When the gas-phase oxidative addition of HI to Pt(PF₃)₃ to form PtHI(PF₃)₃ is calculated with transition-state theory with Eckart tunneling on ωB97M-V//ωB97X-D3(BJ) (remark: this method missed its lab check on rates; a lower saddle may exist; part of the path wasn't followed, so the barrier may be higher; overstated, as the saddle lies below the reactants; may be far slower at low pressure), the log10(k∞/cm³ molecule⁻¹ s⁻¹) at 100 °C is -11.6, the log10(k∞/cm³ molecule⁻¹ s⁻¹) at 200 °C is -11.9, the log10(k∞/cm³ molecule⁻¹ s⁻¹) at 300 °C is -12.1 and the log10(k∞/cm³ molecule⁻¹ s⁻¹) at 400 °C is -12.3. We ran transition-state theory with Eckart tunneling on ωB97M-V//ωB97X-D3(BJ) (ωB97X-V for some structures) on the gas-phase reaction MoO2Br2 + Si(NH2)4 → MoO2(NH2)Br + SiBr(NH2)3 (second reactant: a molecular model of an amino group; surface modeled: silicon nitride) (remark: not checked against measurements; the pair has a much lower bound form, so the molecule may stay on the site instead; another of the model's groups binds in the highest saddle, which may lie too low; a lower saddle may exist; overstated, as the saddle lies below the reactants) and found that its log10(k∞/cm³ molecule⁻¹ s⁻¹) at 100 °C is -15.7, its log10(k∞/cm³ molecule⁻¹ s⁻¹) at 200 °C is -15.9, its log10(k∞/cm³ molecule⁻¹ s⁻¹) at 300 °C is -16.0 and its log10(k∞/cm³ molecule⁻¹ s⁻¹) at 400 °C is -16.1. When the gas-phase reaction of TaI₅ with CH₃CH(CH₃)OH to form Ta(CH₃CH(CH₃)O)I4 by proton transfer and HI elimination is calculated with transition-state theory with Eckart tunneling on PBE0-D3(BJ)//ωB97X-D3(BJ) (remark: the same calculation in ωB97M-V missed its lab check on rates; overstated, as the saddle lies below the reactants), the log10(k∞/cm³ molecule⁻¹ s⁻¹) at 100 °C is -13.9, the log10(k∞/cm³ molecule⁻¹ s⁻¹) at 200 °C is -14.3, the log10(k∞/cm³ molecule⁻¹ s⁻¹) at 300 °C is -14.5 and the log10(k∞/cm³ molecule⁻¹ s⁻¹) at 400 °C is -14.6. We ran transition-state theory with Eckart tunneling on CCSD(T)//ωB97X-D3(BJ) on the gas-phase reaction of Al(CH₃)₂Cl with CH₃CH(CH₃)OH to form Al(CH₃CH(CH₃)O)(CH₃)Cl by proton transfer and CH₄ elimination (remark: the same calculation in ωB97M-V missed its lab check on rates; overstated, as the saddle lies below the reactants) and found that its log10(k∞/cm³ molecule⁻¹ s⁻¹) at 100 °C is -12.8, its log10(k∞/cm³ molecule⁻¹ s⁻¹) at 200 °C is -13.4, its log10(k∞/cm³ molecule⁻¹ s⁻¹) at 300 °C is -13.8 and its log10(k∞/cm³ molecule⁻¹ s⁻¹) at 400 °C is -14.0. When the gas-phase abstraction Cu(P(CH3)3)Cp + CH3 → Cu(P(CH2)(CH3)2)Cp + CH4 is calculated with transition-state theory with Eckart tunneling on r²SCAN-D4//ωB97X-D3(BJ) (remark: not checked against measurements), the log10(k∞/cm³ molecule⁻¹ s⁻¹) at 100 °C is -17.5, the log10(k∞/cm³ molecule⁻¹ s⁻¹) at 200 °C is -16.7, the log10(k∞/cm³ molecule⁻¹ s⁻¹) at 300 °C is -16.2 and the log10(k∞/cm³ molecule⁻¹ s⁻¹) at 400 °C is -15.7. We ran transition-state theory with Eckart tunneling on ωB97M-V//ωB97X-D3(BJ) on the gas-phase reaction Rh(Me-amd)(CO)₂ + F → Rh(CH₃NC(CH₃)NCH₂)(CO)₂ + HF (Me-amd: N,N'-dimethylacetamidinate) (remark: not checked against measurements; in ωB97M-V at 300 °C it's limited by collisions, so only an upper bound; a lower saddle may exist; overstated, as the saddle lies below the reactants) and found that its log10(k∞/cm³ molecule⁻¹ s⁻¹) at 100 °C is -9.3, its log10(k∞/cm³ molecule⁻¹ s⁻¹) at 200 °C is -9.2, its log10(k∞/cm³ molecule⁻¹ s⁻¹) at 300 °C is -9.2 and its log10(k∞/cm³ molecule⁻¹ s⁻¹) at 400 °C is -9.2. When the reaction of RuHF₄ with H₂ to form RuH₂F₃ and HF in the gas phase is calculated with transition-state theory with Eckart tunneling on r²SCAN-D4//ωB97X-D3(BJ) (remark: the same calculation in ωB97M-V missed its lab check on rates; a lower saddle may exist; one step's saddle wasn't found in DFT; needs a change of spin, so may be far slower), the log10 of the high-pressure-limit rate constant (cm³ molecule⁻¹ s⁻¹) at 100 °C on the quartet surface is -30.1, the log10 of the high-pressure-limit rate constant (cm³ molecule⁻¹ s⁻¹) at 200 °C on the quartet surface is -26.1, the log10 of the high-pressure-limit rate constant (cm³ molecule⁻¹ s⁻¹) at 300 °C on the quartet surface is -23.4 and the log10 of the high-pressure-limit rate constant (cm³ molecule⁻¹ s⁻¹) at 400 °C on the quartet surface is -21.5. When the gas-phase protolysis Pt(CH3)Cp(OH)2 + H2O → PtCp(OH)3 + CH4 is calculated with transition-state theory with Eckart tunneling on r²SCAN-D4//ωB97X-D3(BJ) (remark: the same calculation in ωB97M-V missed its lab check on rates), the log10(k∞/cm³ molecule⁻¹ s⁻¹) at 100 °C is -37.3, the log10(k∞/cm³ molecule⁻¹ s⁻¹) at 200 °C is -32.5, the log10(k∞/cm³ molecule⁻¹ s⁻¹) at 300 °C is -29.2 and the log10(k∞/cm³ molecule⁻¹ s⁻¹) at 400 °C is -26.9.